Simulation summary

- dangling bond of N3≡Ga• type near the SiO2 interface with both polar faces of GaN, 0.7 Å into the GaN from interface 1, the Ga face, (0001), of GaN against SiO2, total charge 0, reaction: among the atoms of Ga-H + HCl, a step that breaks Ga-H and O-H and forms Ga-Cl and H-H: r2SCAN+rVV10 (remark: one path at one site in one model; a more direct path may be much lower; not checked against measurements) transition-state energy relative to the isolated neutral passivated site and gas-phase HCl -0.34 eV